Simulation summary

When the point defect Ta_i in Al7BN8 (Cm) (an ordered alloy) is calculated with hybrid DFT (HSE06), the d_min(Ta–N), q = +5 is 1.85 Å, the d_min(Ta–B), q = 0 is 1.94 Å, the d_min(Ta–B), q = -1 is 1.91 Å and the d_min(Ta–B), q = -2 is 1.95 Å.